{"formula": "F-terminated α-Al2O3(0001) (15.3 F/nm²)", "case": "reaction AlH* + F* + H2(g) → AlH2* + HF(g) at a top Al atom (originally bonded to 3 O and 3 F), lateral cell area of 1.37 nm²", "xc": "ωB97M-V//r2SCAN+rVV10", "remark": "not checked against measurements", "energy of reaction for ligand uptake [eV]": 2.12}
{"formula": "LaF3(0001) facet", "case": "reaction La(C2H5)* + F* + C2H6(g) → La(C2H5)2* + HF(g) at a top La atom (originally bonded to 9 F), lateral cell area of 1.33 nm²", "xc": "rev-vdW-DF2//r2SCAN+rVV10", "remark": "not checked against measurements; a state may be metastable", "energy of reaction for ligand uptake [eV]": 3.03}
{"formula": "fluorinated bixbyite In2O3(111), F areal density 3.4 × 10¹⁴ cm⁻²", "case": "reaction In(acac)* + F* + Hacac(g) → In(acac)2* + HF(g) at a top In atom (originally bonded to 3 O and 3 F), lateral cell area of 1.78 nm²", "xc": "RPBE//r2SCAN+rVV10", "remark": "not checked against measurements; a state may be metastable", "energy of reaction for ligand uptake [eV]": 1.58}
{"formula": "AlF3 in the amorphous phase", "case": "reaction Al(C2H5)* + F* + C2H6(g) → Al(C2H5)2* + HF(g) at a top Al atom (originally bonded to 5 F), lateral cell area of 1.39 nm²", "xc": "HSE06-D3(BJ)//r2SCAN+rVV10", "remark": "not checked against measurements; a state may be metastable; one site of one small amorphous model", "energy of reaction for ligand uptake [eV]": 2.89}
{"formula": "fivefold site on the (100) surface of ScF3", "case": "reaction Sc(acac)* + F* + Sn(acac)2(g) → Sc(acac)2* + SnF(acac)(g) at a top Sc atom (originally bonded to 5 F), lateral cell area of 1.62 nm²", "xc": "HSE06-D3(BJ)//r2SCAN+rVV10", "remark": "not checked against measurements; a state may be metastable; crowded by its periodic images", "energy of reaction for ligand uptake [eV]": 0.31}
{"formula": "fluorinated wurtzite ZnO(10-10) with 11.9 F/nm²", "case": "reaction Zn(py)* + pyridine(g) → Zn(py)2* (py = pyridine) at a top Zn atom (originally bonded to 4 F and 1 O), lateral cell area of 1.34 nm²", "xc": "ωB97M-V//r2SCAN+rVV10", "remark": "not checked against measurements; a state may be metastable; the surface is metastable, as it has a lower form", "energy of reaction for ligand uptake [eV]": -1.56}
{"formula": "bare β-Ga2O3(010)", "case": "reaction Ga* + CH3SH(g) → Ga(SCH3)* + H* (on O) at a top Ga atom (originally bonded to 3 O), 1.37 nm² cell", "xc": "RPBE//r2SCAN+rVV10", "remark": "not checked against measurements; the surface is metastable, as it has a lower form", "energy of reaction for ligand uptake [eV]": -2.26}
{"formula": "Cl-terminated (-111) surface of monoclinic HfO2 with 9.2 Cl atoms per nm²", "case": "reaction Hf* + en(g) → Hf(en)* (en = ethylenediamine) at a top Hf atom (originally bonded to 4 O and 3 Cl), lateral cell area of 1.31 nm²", "xc": "r2SCAN+rVV10", "remark": "not checked against measurements; includes the strain of a crowded layer; may include a rearrangement of the surface", "energy of reaction for ligand uptake [eV]": -2.38}